MoSnScO6 [P4_2nm, tetragonal] by PBEsol+U => strongest infrared line 364 cm-1, strongest infrared line's intensity 2636 km/mol, total infrared intensity 13070 km/mol, highest polar longitudinal frequency 758 cm-1
Sr(H2PO2)2 [C2/c], holes by r2SCAN with spin–orbit coupling => Seebeck coefficient at 300 K (doping 1e+18 per cm³) 701 μV/K, Seebeck coefficient at 300 K (doping 1e+19 per cm³) 503 μV/K, Seebeck coefficient at 300 K (doping 1e+20 per cm³) 309 μV/K, Seebeck coefficient at 300 K (doping 1e+21 per cm³) 138 μV/K
Ag2BeGeSe4 [I-4] by r2SCAN => elastic constant (C16) -0.4 GPa
wurtz-stannite SnCdLi2S4 by r2SCAN => rms displacement along one axis at 298 K (Li) 0.149 Å, rms displacement along one axis at 298 K (Cd) 0.134 Å, rms displacement along one axis at 298 K (Sn) 0.109 Å, rms displacement along one axis at 298 K (S) 0.121 Å